{"formula": "AgZnInTe3", "sg": "Cm, monoclinic", "xc": "HSE06 with spin-orbit coupling where it matters, averaged at 300 K, over all directions", "avg. m_h* at the HSE06 level [mₑ]": 0.32}